Calculated properties

formula, case, theory, remark, ionisation energy (face near the dopants) [eV], ionisation energy (far face) [eV]
"a free-standing (111) film of 6 cation layers cut from cubic (fluorite, Fm-3m) CeO2", "1×2 cell, bare, doped with 2 Y for Ce and 1 O vacancy per 102 Å² cell, dopants in the second cation layer", one-shot HSE06 on r2SCAN+rVV10 orbitals and geometries, not checked against measurements; the k-mesh can miss a band edge, 6.74, 7.19